When the vapor-phase ligand metathesis of NbI$_5$ with SiH(CH$_3$)$_3$ giving NbHI$_4$ and SiI(CH$_3$)$_3$ is calculated with r2SCAN-D4//ωB97X-D3(BJ) (remark: not checked against measurements), the ΔH$_{rxn}$ at 298 K is -14.6 kJ/mol.
We ran DFT-PBEsol on a single W adatom on Ag(110) (remark: the same calculation in r2SCAN+rVV10 missed its lab check on barriers; the adatom is metastable, as it's lower once it enters or rearranges the surface) and found that its hopping diffusion barrier along the second easiest direction is 1.613 eV and its E$_a$ for exchange with a surface atom is 0.096 eV.
When Pca2₁ ZrO$_2$ with Si on 3.12% and Ce on 3.12% of the cation sites (zero stress, single Zr$_{30}$SiCeO$_{64}$ SQS, single domain, axis 1 ∥ long axis, axis 3 ∥ P (fluorite reference)) is calculated with hybrid DFT (HSE06) (remark: not checked against measurements), the piezoelectric modulus e$_{33}$ is -1.62 C/m², the piezoelectric modulus e$_{31}$ is -2.21 C/m², the piezoelectric modulus e$_{32}$ is -1.88 C/m², the piezoelectric modulus e$_{15}$ is -0.44 C/m² and the piezoelectric modulus e$_{24}$ is 0.84 C/m².
We ran DFT (r2SCAN) on C_O with added H near the a-Al$_2$O$_3$/a-InGaZn$_4$O$_7$ interface (0.3 Å into the a-Al$_2$O$_3$ from interface 1) (remark: one site in one model; one charge is only metastable; includes a wider rearrangement of the stack; the same calculation in HSE06 missed its lab check) and found that its E(+3/+2) − E$_V$, with E$_V$ of amorphous InGaZn$_4$O$_7$ is 2.21 eV and its E(+3/+1) − E$_V$, with E$_V$ of amorphous InGaZn$_4$O$_7$ is 1.36 eV.
When Mg hopping between interstitial positions in ZrB$_2$ in P6/mmm is calculated with optB86b-vdW on r2SCAN geometries (remark: not checked against measurements), the in-plane migration barrier, (001) plane is 2.41 eV, the activation energy for migration in three dimensions is 3.06 eV, the energy cost of the true interstitial over the most stable form, where it replaces a host atom on its site is 1.97 eV and the direct interstitial hopping barrier (no intermediate substitutional configuration) is 0.43 eV.
We ran RPBE//r2SCAN+rVV10 on the reaction Ga(Me2amd)2* + F* + H(Me2amd)(g) → Ga(Me2amd)3* + HF(g) (Me2amd = N,N'-dimethylacetamidinate) at a top Ga atom (originally bonded to 6 F) on GaF$_3$ (01$\bar{1}$2) facet at its site of sixfold coordination (surface unit cell of 2.01 nm²) (remark: not checked against measurements; a state may be metastable) and found that its energy of reaction for ligand uptake is 1.91 eV.
We ran DFT (r2SCAN) on Pd diffusion via vacancies in AlSc in Pm$\bar{3}$m (replacing scandium, with a scandium-site vacancy as its partner) and found that its palladium Bader net charge in the minimum-energy state is -2.20 e, its Pd magnetic moment in the lowest-energy configuration is 0 μ_B, its relaxation volume Ω$_{rel}$ of the lowest-energy state is -18.1 Å3, its shortest Pd–Al interatomic distance in the most stable configuration is 2.65 Å and its shortest Pd–Sc interatomic distance in the most stable configuration is 3.34 Å.
When a surface O atom (bonded to H and 3 Zn; donating an H bond to O; 1.6 Å below the adsorbate-free surface's top heavy atom) beside reacted MoF6 (turned into F6MoO (with O from the slab, on Zn)) on hydroxylated wurtzite ZnO(10$\bar{1}$0) (OH_t 3.0 nm⁻², OH_br 3.0 nm⁻², H$_2$O 3.0 nm⁻²) (adsorption density 0.75 nm⁻²) is calculated with HSE06 ΔSCF on r2SCAN+rVV10 geometries (remark: its lab check passed, but had no case like this; other products may be lower), the O 1s binding energy (referenced to the vacuum level of the adsorbate-free surface, calibrated to one measured line) is 537.19 eV and the O 1s chemical shift referenced to the substrate's own O 1s line is 2.24 eV.
We ran hybrid DFT (HSE06) on tetragonal (P42/nmc) HfO2 with Si on 6.25% of the cation sites and Ti on 6.25% of the cation sites (stress-free, one quasi-random Hf28Si2Ti2O64 cell) (remark: not checked against measurements; the tetragonal cell is distorted, and is tetragonal only on average; the cell is held, and may deform if free) and found that its direction-averaged optical permittivity is 4.42.
We ran hybrid DFT (HSE06) on an Y-on-Mg substitution in Zn$_3$MgSe$_4$ in P$\bar{4}$3m (atomically ordered alloy) (remark: this method missed its lab check) and found that its highest thermodynamically stable charge state is 1 e and its lower end of the stable charge-state range is 0.00 e.
When Mo((CH3)3CN)2Cl2 adsorbed on Mo(110) precovered with 14.3 Zn per nm² (1.75 nm² surface supercell) is calculated with RPBE//rev-vdW-DF2 (remark: the same calculation in rev-vdW-DF2 missed its lab check on clean surfaces; an adsorbed state may be short-lived), the adsorption energy ΔE$_{ads}$ (exothermic negative) is 0.84 eV.
When the initially clean (10$\bar{1}$0) surface of AlN after 4.3 N per nm² have each been replaced by 3 F (surface unit cell of 0.93 nm²) is calculated with HSE06//r2SCAN+rVV10 (remark: a rebuilt layer, which a real surface needn't reach), the lowest unoccupied eigenvalue of the upper half of the slab, aligned to the vacuum level is -3.40 eV.
We ran ωB97M-V//ωB97X-D3(BJ) on the gas-phase dissociative ionization e⁻ + Zr(SiMe3)(OMe)3 → Zr(OMe)3⁺ + SiMe3 + 2 e⁻ (remark: not checked against measurements) and found that its 0 K thermochemical threshold energy is 8.45 eV.
When a top Sc atom (originally bonded to 5 O) carrying 2 hfac (the surface has 2 H on its O atoms) on (111)-oriented bixbyite Sc$_2$O$_3$ with a clean surface (surface unit cell of 1.67 nm²) is calculated with r2SCAN+rVV10 (remark: a state may be metastable), the Bader charge of the Sc atom is 2.09 e, the total Bader charge of the ligands is -1.70 e, the outward movement of the Sc atom is 0.11 Å, the d$_{min}$(Sc–surface) is 1.96 Å and the number of bonds anchoring the scandium atom to the surface that remain is 4.
When an ordered monolayer of the alcohol C12H26O (R-OH → RO* + ½ H2, R = dodecyl) on uncoated RuAl(110) substrate (5.32 molecules per square nanometre, with 2 in the computational cell) is calculated with rev-vdW-DF2 (remark: this kind of calculation missed its lab check; r2SCAN+rVV10's magnetism here may be an artefact; such tilts were far too large), the mean θ$_{tilt}$ (tail axis to surface normal) is 24 deg.
We ran DD-PBE0 on HSE06 geometries on Li on Ga's site next to interstitial Li in beta-Ga2O3 in C2/m (charge 0, spin 1/2, on the Ga site with 4 O at a mean 1.84 Å, about C1 symmetry, nucleus: Li with 4 O at 1.79 to 2.10 Å, 1 Li at 2.24 Å and 1 Ga at 2.54 Å, part of the defect, 1.9 Å from the atom with the most spin) (remark: a lower, rearranged state exists) and found that its ⁷Li Fermi contact coupling A$_{iso}$ is -1.16 MHz, its axial component b of the ⁷Li hyperfine tensor (A∥ = A$_{iso}$ + 2b) is 3.31 MHz, its nuclear quadrupole coupling constant of lithium-7 is -0.28 MHz and its ∫(ρ↑ − ρ↓) dV over the atom's Voronoi cell is 0.001 electrons.
We ran r2SCAN+rVV10 on a single Pb adatom on monolayer WS$_2$ (remark: this method missed its lab check on metal adatoms) and found that its adatom adsorption energy, E$_{ads}$ = E(slab+atom) − E(slab) − E(atom) is -0.947 eV.
We ran hybrid DFT (HSE06) on polar orthorhombic (Pca21) Hf0.5Zr0.5O2 with Pr on 6.25% of the cation sites and compensating vacancies on 1.56% of the O sites (stress-free, one quasi-random Hf15Zr15Pr2O63 cell, single domain, axis 1 the long one and 3 along the polarization as counted from fluorite) (remark: not checked against measurements) and found that its d33 piezoelectric coefficient is -1.9 pm/V, its d31 piezoelectric coefficient is -4.1 pm/V, its d32 piezoelectric coefficient is -2.3 pm/V, its d15 piezoelectric coefficient is -5.0 pm/V, its d24 piezoelectric coefficient is 6.2 pm/V and its d33,f (clamped film, along c) is -3.72 pm/V.
When adsorbed CCHCHCHC on IrAl(110) (mixed Al/Ir termination, Al precoverage 15.6 nm⁻²) (1.02 nm² surface supercell) is calculated with rev-vdW-DF2, the adsorbate-induced work function change is -0.36 eV and the highest harmonic wavenumber of the adsorbate is 3057 cm⁻¹.
When the gas-phase dissociative electron attachment e⁻ + YCp2H → YCp2 + H⁻ is calculated with r2SCAN-D4//ωB97X-D3(BJ) (remark: not checked against measurements), the 0 K thermochemical threshold energy is 2.40 eV.
We ran DFT (LDA) on Ruddlesden-Popper Sr5Sn4O13 (stress-free, space group Cmc21, the ideal Ruddlesden-Popper cell's axes a ≤ b, single domain at 0 K and fixed strain) (remark: not checked against measurements) and found that its static relative permittivity ε$_r$ (lowest principal value) is 14.2, its principal static dielectric constant ε$_2$ (ε$_1$ ≤ ε$_2$ ≤ ε$_3$) is 14.7 and its largest principal static dielectric constant is 17.7.
We ran ωB97X-D3(BJ) on the transition state of the gas-phase abstraction Ru(cymene)(tmm) + F → Ru(cyclo[C(CH(CH3)2)CHCHC(CH2)CHCH])(tmm) + HF (doublet path; cymene: p-cymene, tmm: trimethylenemethane) and found that its d(C–H) of the breaking bond is 1.36 Å, its Mayer bond order for the C-H bond being cleaved is 0.53, its distance between the F and H atoms of the bond being made is 1.18 Å and its forming-bond F-H Mayer BO is 0.42.
When ZrSSe (S-Zr-Se upward) on ZrS$_2$, AbC BaC stacked heterobilayer (stacking listed bottom to top, anions in uppercase, layers strained to a common in-plane lattice constant) is calculated with optB86b-vdW (remark: not checked against measurements; sensitive to the choice of valence shells), the energy measured from that of the AbC AcB stacking sequence is -1.08 meV per unit cell and the perpendicular distance between facing atomic planes of neighbouring layers is 2.993 Å.
We ran harmonic transition-state theory on optB88-vdW//rev-vdW-DF2 on the reaction Al(Me-amd)(C2H5)2* → Al(C2H5)2* + Me-amd* on Al/Cu-terminated θ-CuAl2(101) (Me-amd: N,N'-dimethylacetamidinate) (remark: the same calculation in rev-vdW-DF2 missed its lab check on barriers) and found that its log10 of the rate constant of the forward reaction in s⁻¹ at 200 °C is 11.2, its log10 of the rate constant of the forward reaction in s⁻¹ at 300 °C is 11.5, its log10 of the rate constant of the forward reaction in s⁻¹ at 400 °C is 11.8, its log10 k$_b$ (s⁻¹ per site, unit coverages) at 300 °C is 12.5 and its log10 of the reactive uptake coefficient per gas-surface collision at T = 300 °C is 0.0.
We ran DFT (r2SCAN) on (100) cleavage of CdTe in F$\bar{4}$3m (cleaved between atomic layers 1.64 Å apart, one surface Te-terminated and the other Cd-terminated) and found that its decohesion energy without relaxation at a separation of 1.05 Å beyond the equilibrium interplanar spacing is 0.906 J m⁻², its decohesion energy without relaxation at a separation of 1.4 Å beyond the equilibrium interplanar spacing is 1.325 J m⁻², its decohesion energy without relaxation at a separation of 1.9 Å beyond the equilibrium interplanar spacing is 1.776 J m⁻², its decohesion energy without relaxation at a separation of 2.6 Å beyond the equilibrium interplanar spacing is 2.070 J m⁻² and its decohesion energy without relaxation at a separation of 3.6 Å beyond the equilibrium interplanar spacing is 2.202 J m⁻².
When the reaction Al-O + H2O → Al-OH + H-O of one molecule with one Al-O bond in LaAlO$_3$ in the amorphous state (at one 1.76 Å bond picked for a low transition state and for a low product, with the attacked Al bonded to 4 O, and the leaving O to 2 Al and 1 La at angles of 95° and 121° to the bond) is calculated with r2SCAN+rVV10 (remark: barely checked against measurements; a learned potential made the glass; other bonds change too; probably about 0.2 eV too low, to judge by coupled cluster on molecules; the search is unsure in glasses with a metal; the attacked bond doesn't fully break; the energy may include a settling of the glass), the transition-state energy relative to the gas-phase molecule and pristine glass is -0.33 eV.
We ran hybrid DFT (HSE06) on a Pt-on-Ba substitution in rhombohedral TiBaO$_3$ (remark: spin-orbit coupling matters here, and is left out; less sure for a partly filled d or f shell; the host's gap is unsure) and found that its trap level E$_t$ − E$_v$ (2+/+) is 1.42 eV, its trap depth E$_c$ − E$_t$ (2+/+) is 2.74 eV, its trap level E$_t$ − E$_v$ (+/0) is 1.70 eV and its trap depth E$_c$ − E$_t$ (+/0) is 2.46 eV.
When an O atom (bonded to 2 Si at 1.72 to 1.77 Å and 1 Hf at 2.49 Å; 2.3 Å from the defect's centre; 0.6 Å into the amorphous HfO2 from the interface) at an O vacancy (charge 0; 1.0 Å into the amorphous HfO2 from the interface) in a stack of Si(001) with an overlayer of HfO$_2$ is calculated with HSE06 ΔSCF (remark: atoms' shifts narrowly missed their lab check; one small model of the interface), the defect-induced shift in the O 1s binding energy of the same atom is -0.06 eV.
We ran RPBE on a 2-atom Cu cluster on bare cubic TaN(100), distorted (lowest form found, unreacted with the surface) (remark: the same calculation in r2SCAN+rVV10 missed its lab check; a soft, vacancy-free slab, unlike the real crystal) and found that its energy released per atom when isolated adatoms aggregate into the cluster (positive if exothermic) is 0.18 eV and its reaction energy for cluster(N) → cluster(N−1) + isolated adatom, all adsorbed is 0.36 eV.
When gaseous Pd(PF3) (name: (trifluorophosphine)palladium) is calculated with G0W0@ωB97X-D3(BJ)//ωB97X-D3(BJ) (remark: not checked against measurements), the electron binding energy of occupied level 7, numbered downward from the highest with degenerate levels taken together is 17.0 eV, the electron binding energy of occupied level 8, numbered downward from the highest with degenerate levels taken together is 18.2 eV, the electron binding energy of occupied level 9, numbered downward from the highest with degenerate levels taken together is 19.0 eV, the electron binding energy of occupied level 10, numbered downward from the highest with degenerate levels taken together is 22.2 eV, the electron binding energy of occupied level 11, numbered downward from the highest with degenerate levels taken together is 37.8 eV and the electron binding energy of occupied level 12, numbered downward from the highest with degenerate levels taken together is 39.3 eV.
We ran LAK ΔSCF on r2SCAN geometries on an O atom (of a hydroxyl; neighbours Ga at 1.87 Å (which has 4 O), Ga at 2.06 Å (5 O); H at 0.972 Å; 0.97 Å from the defect) at interstitial H (charge +1; as a hydroxyl; nearest metals Ga at 2.4 Å, Ga at 2.5 Å, Ga at 2.6 Å, Ga at 2.8 Å and Ga at 3.1 Å) in amorphous In-Ga oxide (In:Ga = 1:5) (remark: a learned potential made the glass; includes a lasting rearrangement of the glass; without the cell's charged background, about 0.2 eV higher per unit of positive charge) and found that its O 1s core-level shift (CLS) from the mean O binding energy in the pristine film is 1.18 eV.
When adsorbed HCHO on Ru(0001) bearing 0.6 preadsorbed 4-isopropyltoluene (p-cymene) molecules per nm² (1.59 nm² cell, cymene: p-cymene) is calculated with RPBE//rev-vdW-DF2 (remark: the same calculation in rev-vdW-DF2 missed its lab check on clean surfaces), the adsorption energy ΔE$_{ads}$ (exothermic negative) is -0.55 eV.